Computed values

| Formula | System | Theory | Remark | Segregation energy from the same sort of site in bulk TiSi<sub>2</sub> (negative if bound) at the most stable site [eV] |
|---|---|---|---|---|
| substitutional S (on Si) at the (101) twin interface in Strukturbericht C54 TiSi<sub>2</sub> | areal solute density 1.24 atoms/nm², lattice parameters ordered a < b < c | RPBE | not checked against measurements; the solute's site lies off the boundary plane | 0.12 |